Calculated properties

[r²SCAN] Ca2Cu3GaAl4 in P-4m2: bare conduction-electron plasma energy Ep = 5.75 eV, lowest bare plasma energy over all polarisations = 4.75 eV, position of the lowest plasmon resonance = 13.25 eV, plasmonic quality factor −ε1/ε2 at 633 nm = 0.52, solar absorptivity of the opaque material = 32 %, visible light transmission (VLT) through a 10 nm film = 30 %
[r²SCAN] Au4Zn2In in Cmcm: hyperbolic window width = 0.00 eV, average interband ε₂ between 800 and 2500 nm = 55